crystal & space group & functional & calculated band gap by DD-RSH-CAM [eV] \\
\hline
Mg3ZnO4 & Pm-3m & DD-RSH-CAM & 6.17 \\